Calculations on LiInSn2O6 (Pmm2) (-1.5% biaxial strain in the (001) plane, other dimensions held) with MACE-MPA-0+D3(BJ) (machine-learned potential) yield a strain-induced change in total energy of 5.283 meV per atom and a ⟨σ<sub>∥</sub>⟩ (tension positive) of -4.210 GPa.
With SevenNet-0 (machine-learned potential), we obtain for CoGeNiSi (Pmn2<sub>1</sub>) (+1.2% [010] uniaxial strain) a strain-induced change in total energy of 0.314 meV per atom and a longitudinal stress in uniaxial tension (+) or compression (−) of 0.613 GPa.
Calculations on Al<sub>2</sub>GaO<sub>6</sub>Sc (R3) (sheared by +1.12% between the [1-100] and [0001] axes) with MACE-MPA-0 (machine-learned potential) yield a strain-induced change in total energy of 0.345 meV per atom and a τ of 1.009 GPa.
Calculations on a two-dimensional (2D) nanosheet of OSn (+4% uniaxial strain along the shortest lattice vector) with GGA-PBEsol yield a strain-induced change in total energy of -0.811 meV per atom and a uniaxial stress (tension positive) of -0.152 N/m.
With EAM (force field), we obtain for Al<sub>5</sub>Ni<sub>2</sub> (R-3m) ((0001)-plane biaxial strain: +0.8%) a strain-induced change in total energy of 1.077 meV per atom and a ⟨σ<sub>∥</sub>⟩ (tension positive) of 1.505 GPa.
Calculations on S<sub>2</sub>V (Pa-3) ((001)-plane biaxial strain: +2%, cell clamped out of plane) with CHGNet 0.3.0 (machine-learned potential) yield a strain-induced change in total energy of 10.90 meV per atom and a ⟨σ<sub>∥</sub>⟩ (tension positive) of 5.052 GPa.
Calculations on CoNiSi4 (C2/m) (+1% biaxial strain in the (001) plane) with DFT-LDA yield a strain-induced change in total energy of 2.004 meV per atom and a ⟨σ<sub>∥</sub>⟩ (tension positive) of 2.761 GPa.
With GGA-PBE, we obtain for GaN<sub>3</sub>Sc<sub>2</sub> (P-3m1) ((0001)-plane biaxial strain: -2.25%) a strain-induced change in total energy of 17.71 meV per atom and a ⟨σ<sub>∥</sub>⟩ (tension positive) of -11.71 GPa.
With PET-OMAD-S (machine-learned potential), we obtain for Ge3N4 (I-43d) (+1.5% biaxial strain in the (111) plane) a strain-induced change in total energy of 6.567 meV per atom and a ⟨σ<sub>∥</sub>⟩ (tension positive) of 6.102 GPa.
With SevenNet-0 (machine-learned potential), we obtain for Ge6Si5C (P3m1) (-0.8% biaxial strain in the (11-20) plane) a strain-induced change in total energy of 1.041 meV per atom and a ⟨σ<sub>∥</sub>⟩ (tension positive) of -1.022 GPa.
With rev-vdW-DF2, we obtain for BaC<sub>2</sub>F<sub>2</sub>O<sub>6</sub>Pb<sub>2</sub> (R-3m) ((10-10)-plane biaxial strain: -2.25%, cell clamped out of plane) a strain-induced change in total energy of 6.868 meV per atom and a ⟨σ<sub>∥</sub>⟩ (tension positive) of -3.202 GPa.
With r2SCAN meta-GGA, we obtain for CdMg<sub>2</sub>O<sub>6</sub>Zn<sub>3</sub> (Pmmm) ((001)-plane biaxial strain: -0.8%) a strain-induced change in total energy of 1.438 meV per atom and a ⟨σ<sub>∥</sub>⟩ (tension positive) of -2.721 GPa.
Calculations on Mn4O3S3 (R32) (-1.5% biaxial strain in the (0001) plane) with MACE-MPA-0 (machine-learned potential) yield a strain-induced change in total energy of 3.116 meV per atom and a ⟨σ<sub>∥</sub>⟩ (tension positive) of -2.253 GPa.
Calculations on CuAl2-type AgIn<sub>2</sub> ((100)-plane biaxial strain: +1.2%) with GGA-PBE (remark: doubtful) yield a strain-induced change in total energy of 1.695 meV per atom.
With PET-OMat-S (machine-learned potential), we obtain for β′-NbRu (sheared by +3.6% between the [110] and [001] axes) a strain-induced change in total energy of 3.126 meV per atom and a τ of 1.757 GPa.
Calculations on N<sub>7</sub>Nb<sub>2</sub>Ta<sub>2</sub>V<sub>3</sub> (C2/m) ((001)-plane biaxial strain: +2.4%, cell clamped out of plane) with PET-OMAD-S (machine-learned potential) yield a strain-induced change in total energy of 19.32 meV per atom and a ⟨σ<sub>∥</sub>⟩ (tension positive) of 12.33 GPa.
Calculations on O<sub>8</sub>ScTa<sub>2</sub>Y (P2) (-0.75% [100] uniaxial strain) with MACE-MPA-0 (machine-learned potential) yield a strain-induced change in total energy of 0.336 meV per atom and a longitudinal stress in uniaxial tension (+) or compression (−) of -1.123 GPa.
With rev-vdW-DF2, we obtain for WMoSe4 (P-6m2) (+1% biaxial strain in the (0001) plane) a strain-induced change in total energy of 2.552 meV per atom and a ⟨σ<sub>∥</sub>⟩ (tension positive) of 2.080 GPa.
With GGA-PBE, we obtain for Ag<sub>2</sub>BaSe<sub>4</sub>Sn (I222) (uniaxial [001] strain of +3%, laterally clamped) a strain-induced change in total energy of 2.537 meV per atom and a longitudinal stress in uniaxial tension (+) or compression (−) of 0.956 GPa.
Calculations on SiGe (P21/m) (+2.4% biaxial strain in the (001) plane, other dimensions held) with CHGNet 0.3.0 (machine-learned potential) yield a strain-induced change in total energy of 8.523 meV per atom and a ⟨σ<sub>∥</sub>⟩ (tension positive) of 2.341 GPa.
Calculations on Ba<sub>2</sub>GaO<sub>6</sub>Ta (P4/mmm) ((100)-plane biaxial strain: +2.4%) with r2SCAN meta-GGA yield a strain-induced change in total energy of 13.42 meV per atom and a ⟨σ<sub>∥</sub>⟩ (tension positive) of 6.415 GPa.
With GGA-PBEsol, we obtain for AlAs<sub>3</sub>Ga<sub>2</sub> (Imm2) ((001)-plane biaxial strain: +1.6%, cell clamped out of plane) a strain-induced change in total energy of 5.627 meV per atom and a ⟨σ<sub>∥</sub>⟩ (tension positive) of 2.407 GPa.
With SevenNet-l3i5 (machine-learned potential), we obtain for ThTc2Si2 (I4/mmm) (+1.6% biaxial strain in the (001) plane, other dimensions held) a strain-induced change in total energy of 9.292 meV per atom and a ⟨σ<sub>∥</sub>⟩ (tension positive) of 4.985 GPa.
Calculations on Sn4CuAu3 (P-3m1) (-1% biaxial strain in the (0001) plane) with PET-OMat-S (machine-learned potential) yield a strain-induced change in total energy of 1.528 meV per atom and a ⟨σ<sub>∥</sub>⟩ (tension positive) of -1.035 GPa.
With PET-OMAD-S (machine-learned potential), we obtain for Mo<sub>3</sub>N<sub>2</sub>W (Cm) ((001)-plane biaxial strain: -3%) a strain-induced change in total energy of 31.31 meV per atom and a ⟨σ<sub>∥</sub>⟩ (tension positive) of -14.59 GPa.
With MACE-MPA-0 (machine-learned potential), we obtain for GeSiSn (Cm) ((001)-plane biaxial strain: +1.6%, cell clamped out of plane) a strain-induced change in total energy of 5.143 meV per atom and a ⟨σ<sub>∥</sub>⟩ (tension positive) of 1.890 GPa.
With revPBE, we obtain for Co<sub>2</sub>NiRuSi<sub>8</sub> (C2/m) ((010)-plane biaxial strain: +1%, cell clamped out of plane) a strain-induced change in total energy of 3.251 meV per atom and a ⟨σ<sub>∥</sub>⟩ (tension positive) of 3.288 GPa.
With PET-OMat-S (machine-learned potential), we obtain for Hf2Zr5N7 (C2/m) (+2.4% biaxial strain in the (010) plane) a strain-induced change in total energy of 17.88 meV per atom and a ⟨σ<sub>∥</sub>⟩ (tension positive) of 9.954 GPa.
Calculations on O<sub>4</sub>SiSn (P2<sub>1</sub>) ((010)-plane biaxial strain: -1.5%, cell clamped out of plane) with PET-MAD-S 1.6 (machine-learned potential) yield a strain-induced change in total energy of 1.273 meV per atom and a ⟨σ<sub>∥</sub>⟩ (tension positive) of -0.959 GPa.
With GGA-PBE, we obtain for rutile GeO<sub>2</sub> ((001)-plane biaxial strain: -1%) a strain-induced change in total energy of 2.290 meV per atom and a ⟨σ<sub>∥</sub>⟩ (tension positive) of -3.527 GPa.
Calculations on Ba<sub>3</sub>O<sub>8</sub>Ti<sub>3</sub> (C2/m) (-2% [100] uniaxial strain) with PET-OMat-S (machine-learned potential) yield a strain-induced change in total energy of 3.380 meV per atom and a longitudinal stress in uniaxial tension (+) or compression (−) of -3.829 GPa.
Calculations on MoO<sub>6</sub>W (Pmm2) ((001)-plane biaxial strain: -4.5%, cell clamped out of plane) with GGA-PBEsol (remark: doubtful) yield a strain-induced change in total energy of 96.51 meV per atom.